## Hf(OEt)4 adsorbed on dried amorphous SiO2, with strained, exposed Si and 1.4 free OH per nm², molecular adsorbate, areal density 0.34 nm⁻²
r2SCAN+rVV10 results
remark: one small patch, and a learned potential made the glass; the surface is metastable, as it has a lower form; at best metastable, as a reacted form is lower in r2SCAN+rVV10
deformation energy of the surface: 2.37 eV
deformation energy of the adsorbate: 1.23 eV
interaction energy of the deformed adsorbate and surface: -6.99 eV
nonlocal dispersion term of the adsorption energy: -0.67 eV

## Hf-doped InGaZnO$_4$ (R3m, 11.1% of Ga sites substituted, 1.4×10²¹ cm⁻³), Ga and Zn ordered into separate layers, periodic impurities in the neutral charge state, lattice vectors from r2SCAN before doping, SOC off
TASK on r2SCAN geometries results
remark: not checked against measurements
dopant scattering potential for electrons (rms matrix element times cell volume, between states 0.73 Å⁻¹ apart and 1.51 eV from the band edge): 48 eV Å³

## fluorosilicate glass (SiOF) with 7% F (modelled as Si36F8O68), reaction Si-O + H2 → Si-H + H-O of one molecule with one Si-O bond, at one 1.62 Å bond picked for a low transition state, with the attacked Si bonded to 1 F and 3 O, and the leaving O to 2 Si at an angle of 122° to the bond
transition-state theory on r2SCAN+rVV10 results
remark: not checked against measurements; the glass is a bond-switching model; may be several orders of magnitude too high; no tunnelling or back reaction
log10 of the rate constant in s⁻¹ (once the molecule is beside the bond, 25 °C): -29.0
log10 of the rate per bond in s⁻¹ (in equilibrium with the gas at 1 bar, 25 °C): -32.6

## amorphous Si$_3$N$_4$ with surface densities of 4.3 NH$_2$ and 4.3 NH per nm², reaction N-H* + HfCp2Cl2 → N-Hf(C5H5)Cl2* + CpH (HfCp2Cl2 = dichlorobis(cyclopentadienyl)hafnium), A = 1.16 nm² per cell
HSE06-D3(BJ)//r2SCAN+rVV10 results
remark: not checked against measurements; its edge-sharing tetrahedra may be unusually reactive; one patch of a glass that a learned potential made; the slab has a lower form
reaction energy (from the separated reactants to the adsorbed products): -0.05 eV
reaction energy (from the separated reactants to the separated products): 0.43 eV
reaction energy (from the separated reactants to the separated products, with the surface annealed): -0.13 eV
desorption energy of the gaseous product: 0.48 eV

## neutral N atom interacting with a neutral Al atom in vacuum, energy: CM frame, scattering: classical, potential: repulsive part, state: lowest found
scalar-relativistic MP2 results
remark: not checked against measurements
momentum-transfer cross section (at 100 eV): 1.85 Å²
momentum-transfer cross section (at 300 eV): 0.921 Å²
momentum-transfer cross section (at 1000 eV): 0.391 Å²
momentum-transfer cross section (at 3000 eV): 0.146 Å²

## neutral Be atom interacting with a neutral Kr atom in vacuum, lowest-energy electronic solution found, head-on encounter, energy as E$_{CM}$
scalar-relativistic ωB97M-V results
remark: not checked against measurements
distance of closest approach (at 1000 eV): 0.334 Å
distance of closest approach (at 3000 eV): 0.1957 Å

## gas-phase reaction Sc(MeCp)3 + HF → Sc(MeCp)2F + MeCpH
ωB97M-V//PBE0-D3(BJ) results
remark: not checked against measurements
reaction enthalpy at 298 K: -107.9 kJ/mol
Gibbs energy of reaction at 298 K and 1 bar: -126 kJ/mol
Gibbs energy of reaction at 500 K and 1 bar: -138 kJ/mol
Gibbs energy of reaction at 700 K and 1 bar: -149 kJ/mol

## Si dangling bond (Si₂O back-bonds) near the interface of SiO$_2$ with Si$_{0.75}$Ge$_{0.25}$(001) strained to the Si lattice, 0.7 Å into the Si0.75Ge0.25 from interface 2, total charge -1, reaction: Si-H → H in one of that atom's back bonds
HISS + transition-state theory with a kT/h prefactor results
remark: one path at one site in one model; a carrier stays in the bands, so the reacting atoms have another charge; the same calculation in HSE06 missed its lab check
log10 of the zero-point-corrected forward rate per second (at 125 °C): -13.8
log10 of the zero-point-corrected forward rate per second (at 400 °C): -2.7

## polar orthorhombic (Pca21) ZrO$_2$, (111) film, in-plane biaxial strain +3%, best (lowest) unconstrained path found for reversing P in 32 f.u.
HSE06 on r2SCAN+rVV10 geometries results
remark: not checked against measurements
switching barrier: 11.0 meV per formula unit

## the gas-phase reaction SiH2(NHtBu)2 → Si(NHtBu)2 + H2
transition-state theory on ωB97M(2)//PBE0-D3(BJ) results
remark: not checked against measurements
log10 of the high-pressure rate constant in s⁻¹ (200 °C): -20.1
log10 of the high-pressure rate constant in s⁻¹ (300 °C): -14.3
log10 of the high-pressure rate constant in s⁻¹ (400 °C): -10.2

## amorphous indium gallium oxide with an atomic In:Ga ratio of 1:1, O atom (bonded to 2 In and 2 Ga; 3.97 Å from the defect) at interstitial H (charge -1; as H on metal; nearest metals Ga at 1.6 Å, Ga at 2.0 Å, Ga at 2.8 Å, In at 3.2 Å and In at 3.2 Å)
LAK on r2SCAN geometries results
remark: such values missed their lab check; a learned potential made the glass; usually not the lowest form at this charge
quadrupole coupling C_Q of ¹⁷O: 3.58 MHz

## gas-phase reaction B(tBu)3 → B(tBu)2 + tBu
a collision-limit estimate on ωB97M-V//PBE0-D3(BJ) results
remark: not checked against measurements
log10 of an upper bound on the high-pressure rate constant in s⁻¹ (200 °C): -12.9
log10 of an upper bound on the high-pressure rate constant in s⁻¹ (300 °C): -6.8
log10 of an upper bound on the high-pressure rate constant in s⁻¹ (400 °C): -2.6

## gaseous ZrCp(NMe2), name: (cyclopentadienyl)(dimethylamido)zirconium
ωB97M-V without VV10//ωB97X-D3(BJ) results
dipole moment: 0.84 D

## SrPt2As2 (P21/c), r2SCAN structure, axes b < c < a
PBEsol + Boltzmann transport with a constant mean free path results
remark: the same calculation in r2SCAN missed its lab check; a component's sign depends on the scattering that is assumed; so anisotropic that a polycrystal's value can lie far from the mean
ordinary weak-field Hall coefficient at 295 K (negative if electron-like) (averaged over directions): 0.692 ×10⁻¹⁰ m³/C

## monoclinic P21/c HfO$_2$ co-doped with Gd (3.12%) and Ta (3.12%) on the cation sublattice, zero pressure, one Hf$_{30}$GdTaO$_{64}$ SQS
r2SCAN results
remark: not checked against measurements
mean optical permittivity: 4.57

## gas-phase reaction SiMe2(OMe)2 + H2O → SiMe2(OH)(OMe) + MeOH
PBE0-D3(BJ) results
remark: not checked against measurements; the barrier from the reactants' complex may be much higher
activation enthalpy at 298 K (one step, from separated reactants): 99.6 kJ/mol
activation entropy at 298 K and 1 bar (one step, from separated reactants): -167 J/(mol K)

## gaseous RhCl(CO)2, name: dicarbonylchlororhodium
ωB97X-D3(BJ) results
Hirshfeld charge on the Rh atom: 0.30 e
Hirshfeld charge on the Cl atom: -0.32 e
least positive Hirshfeld charge on one carbonyl ligand: -0.01 e
most positive Hirshfeld charge on one carbonyl ligand: 0.03 e

## reaction Si(CH3)2(N(C(CH3)(NCH3))(CH3))* → Si(CH3)(N(C(CH3)(NCH3))(CH3))* + CH3* on Ir(111)
rev-vdW-DF2 results
remark: not checked against measurements
reaction energy (each species adsorbed separately): -0.45 eV

## 4H-SiC (P63mc), interstitial F, 4H polytype, charge -1, no free-carrier scattering, 1e20 defects/cm³, averaged over directions
HSE06 (partly with r2SCAN force constants) + T-matrix and Boltzmann transport results
remark: the same calculation in r2SCAN missed its lab check on dopants that give free carriers; the defect's scattering is probably a little low; from a small supercell, whose images affect the defect strongly
lattice thermal conductivity at 300 K (with only the defect's force-constant change, as if it had no mass): 363 W/(m K)

## the aqueous half-reaction [Ni(OH)2(H2O)4]⁺ + e⁻ ⇌ [Ni(OH)2(H2O)4]
PBE0-D3(BJ)/SMD//B3LYP-D4 with 12 explicit outer waters results
remark: the method's mean absolute error on like measurements is 0.19 V
standard reduction potential vs SHE: 1.89 V

## a-In–Ga–Zn–O with cation ratio In:Ga:Zn = 4:2:3, O atom (bonded to 1 In, 1 Ga and 2 Zn at 1.92 to 2.37 Å), melt-quench model no. 4, without defects
r2SCAN with semicore states results
remark: such values missed their lab check; a learned potential made the glass
quadrupole coupling C_Q of ¹⁷O: -2.17 MHz

## Al4 cluster on Ru(0001), lowest-energy flat-lying configuration
r2SCAN+rVV10 results
shortest Al-Al distance within the cluster: 2.70 Å
shortest distance to a surface Ru atom: 2.46 Å
net Bader charge on the cluster: 4.42 e
net Hirshfeld spin moment on the cluster: 0.0 μB
adhesion energy against the free cluster frozen in this shape (positive if bound): 12.96 eV

## cuprite (cuprous oxide), Cu-site Ga (GaCu)
r2SCAN with HSE06 band edges results
remark: a further charge may be stable
lowest stable charge: 0.00 e

## a free-standing (110) film of 8 cation layers cut from polar orthorhombic (Pca21) Hf0.5Zr0.5O2, polar axis c, Hf and Zr in alternate planes, with 2 H2O taken up on each face per 37 Å² cell
r2SCAN+rVV10 results
remark: not checked against measurements; sensitive to the arrangement of H
spacing between cation layers 1 and 2 (counted from the face with the higher vacuum level): 1.599 Å
spacing between cation layers 2 and 3 (counted from the face with the higher vacuum level): 2.038 Å
spacing between cation layers 3 and 4 (counted from the face with the higher vacuum level): 1.599 Å
spacing between cation layers 4 and 5 (counted from the face with the higher vacuum level): 2.047 Å
spacing between cation layers 5 and 6 (counted from the face with the higher vacuum level): 1.597 Å
spacing between cation layers 6 and 7 (counted from the face with the higher vacuum level): 2.043 Å

## amorphous InGaZnO$_4$ with a low mass density of 5.53 g cm⁻³, Zn atom (neighbours O at 1.89, 1.94, 2.07, 2.19 and 2.37 Å; nearest metal Ga at 2.92 Å; 3.93 Å from the defect) at interstitial H (charge 0; as H on metal; nearest metals Zn at 1.7 Å, Zn at 1.8 Å, Ga at 3.1 Å, Zn at 3.4 Å and Ga at 3.6 Å)
r2SCAN results
remark: a learned potential made the glass; the structure isn't a minimum in HSE06; the isotropic part lacks core polarization; this form is never the stable one in HSE06
isotropic ⁶⁷Zn hyperfine coupling: -14.3 MHz
principal ⁶⁷Zn hyperfine value (smallest in size): -11.4 MHz
principal ⁶⁷Zn hyperfine value (middle in size): -13.1 MHz
principal ⁶⁷Zn hyperfine value (largest in size): -18.5 MHz

## a-In–Ga–Zn–O with cation ratio In:Ga:Zn = 10:1:1, In atom (neighbours O at 2.11, 2.16, 2.17, 2.17 and 2.23 Å; H at 2.00 Å; nearest metal In at 3.19 Å; 2.0 Å from the defect) at an O vacancy holding two H (charge 0; as two H on metals; the missing O was bonded to 4 In; nearest metals In at 2.1 Å, In at 2.2 Å, In at 2.3 Å, In at 2.3 Å and In at 3.4 Å)
r2SCAN results
remark: such values missed their lab check, which had only other elements; a learned potential made the glass
quadrupole coupling C_Q of ¹¹⁵In: 77 MHz
field-gradient asymmetry η: 0.60

## a free-standing (110) film of 8 cation layers cut from cubic (fluorite, Fm-3m) CeO2, bare
LDA on r2SCAN+rVV10 geometries results
remark: not checked against measurements
surface energy (mean of both faces): 1.3 J/m2
energy relative to the bulk cubic (fluorite, Fm-3m) phase: 435.8 meV per cation
magnitude of the difference between its faces' vacuum levels: 0.00 eV

## polar orthorhombic (Pca21) ZrO$_2$ with Al on 6.25% of the cation sites and F on 3.12% of the anion sites, mechanically free, single Zr$_{30}$Al$_2$O$_{62}$F$_2$ SQS, monodomain, long axis as 1, polarization as 3, sign of P taken from the fluorite reference
HSE06 results
remark: not checked against measurements
elastic constant C11: 293 GPa
elastic constant C22: 388 GPa
elastic constant C33: 391 GPa
elastic constant C23: 131 GPa
elastic constant C13: 84 GPa
elastic constant C12: 112 GPa

## the gas-phase dissociative ionization e⁻ + Rh(MeCp) → Rh⁺ + MeCp + 2 e⁻
r2SCAN-D4//ωB97X-D3(BJ) results
remark: not checked against measurements; an atom's spin-orbit lowering may be too small
thermochemical threshold energy at 0 K: 10.72 eV

## PZT 50/50 (Pb$_2$ZrTiO$_6$) (R3m, #160), W in an interstitial position ($\mathrm{W_{i}}$)
DD-RSH-CAM results
remark: a lower state may be missing; spin-orbit coupling matters here, and is left out; less sure for a partly filled d or f shell; a charge may not be stable; this method missed its lab check
transition level above valence band (+4/+3): 2.58 eV
transition level below conduction band (+4/+3): 1.80 eV
transition level above valence band (+3/+2): 2.80 eV
transition level below conduction band (+3/+2): 1.58 eV
transition level above valence band (+2/+1): 2.95 eV
transition level below conduction band (+2/+1): 1.43 eV

## Sc-substituted AlN in the layered hexagonal phase, kept flat, with Sc at 33.3% cation-site occupancy, Al$_{32}$Sc$_{16}$N$_{48}$ SQS supercell, one configuration, coherent with wurtzite (0001) at +3% biaxial strain
r2SCAN results
remark: the same calculation in HSE06 missed its lab check
calculated band gap (counting any defect levels): 1.8 eV

## the gas-phase reaction Sn(OEt)4 → SnH(OEt)3 + MeCHO
transition-state theory on ωB97M(2)//PBE0-D3(BJ) results
remark: not checked against measurements
log10 of the high-pressure rate constant in s⁻¹ (200 °C): -8.6
log10 of the high-pressure rate constant in s⁻¹ (300 °C): -4.7
log10 of the high-pressure rate constant in s⁻¹ (400 °C): -2.0